DFT results

4H-SiC, complex of an arsenic-on-silicon substitution and a carbon-on-silicon antisite defect, 4H polytype, charge +1, C1 symmetry, local vibrational mode: the 4th highest of 6 found about its light atoms, mostly of atoms other than the defect's C, in a phonon gap by r2SCAN (remark: the defect has a further local mode, which wasn't calculated) -> kinetic-energy fraction of the mode carried by the higher-contributing of 2 C atoms 1.67 Å from the defect's C 0.29, kinetic energy distribution (KED) fraction of the mode for C at 1.67 Å from the defect C (lower-share atom of 2) 0.25, fraction of the mode's kinetic energy localized on the defect's C atom 0.09, E_kin(atom)/E_kin(mode) for one C at 1.68 Å from the defect C 0.06, fraction of the mode's kinetic energy on a nearby C atom 0.03